With HSE06, we obtain for a (010)-oriented NbWPd2Si2 surface (P21/m, #11) (film 7.4 angstroms in thickness) a computed band gap of 0.00 eV. When WRh (phase not stated) is measured, the band gap is 0 eV (a metal, no gap). Calculations on WRh (P4/mmm, #123) with PBEsol+DMFT yield a computed band gap of 0.00 eV. Calculations on ordered Zn0.375Cd0.625Te (P1, #1) with SOGGA yield a computed band gap of 0.89 eV. With r2SCAN, we obtain for Zr4AlIn (Amm2) a computed band gap of 0.00 eV. With HSE06, we obtain for a (110)-oriented HfNH surface (F-43m, #216) (film 10.4 angstroms in thickness) a computed band gap of 2.82 eV. With HSE06+D3, we obtain for NbVO5 (Pmn21, #31) a computed band gap of 3.34 eV. With HSE06, we obtain for a (010)-oriented Sc6GeSe2S3 surface (C2/m, #12) (film 16.8 angstroms in thickness) a computed band gap of 0.00 eV. With HSE06+D3(BJ), we obtain for HfZrTaSe6 (Cm) a computed band gap of 0.00 eV. Calculations on Y3FeAg (P21/m, #11) with HSE06 yield a computed band gap of 0.00 eV. With HSE06, we obtain for the (110) surface of NaLiZnSe2 (C2/m) (7.6 Å film) a computed band gap of 3.16 eV. Calculations on the (100) surface of MnCo (Pmma) (9.7 Å film) with PBEsol yield a computed band gap of 0.00 eV. With vdW-DF-C09, we obtain for a (110)-oriented Sc4ZrZn surface (P4/mmm, #123) (film 6.8 angstroms in thickness) a computed band gap of 0.00 eV. Calculations on a (100)-oriented BaPt2Al2 surface (P4/nmm, #129) (film 6.6 angstroms in thickness) with HSE03+SOC yield a computed band gap of 0.00 eV. Calculations on the (010) surface of Ba6PN2 (C2/m) (8.2 Å film) with r2SCAN+D3(BJ) yield a computed band gap of 0.00 eV. Experimentally, bulk CoGe2 (phase not stated) has a band gap of 0 eV (metallic, no gap). Calculations on the (100) surface of CoGe2 (C2/m) (14.4 Å film) with r2SCAN yield a computed band gap of 0.00 eV. Calculations on a (100)-oriented KGeNO surface (Pca21, #29) (film 5.7 angstroms in thickness) with HISS+SOC yield a computed band gap of 4.05 eV.